* Cu7Ga8Se16 (P-4): RPBE (remark: −0.48 eV on another face) RPBE ΔE_ads(*H) -0.15 eV
* La3ThO6I (Cmcm): DFT-r2SCAN magnetization M 0.00 μ_B/atom